First-principles data

An O atom (bonded to 1 In and 2 Ga at 1.87 to 2.09 Å) in amorphous InGaZnO4 (cooled at 270 K/ps) (defect-free, quenched sample 4) was studied in HSE06 on r2SCAN geometries (remark: such values missed their lab check; a learned potential made the glass), where its electric quadrupole coupling constant C_Q of the O-17 nucleus equals 5.21 MHz.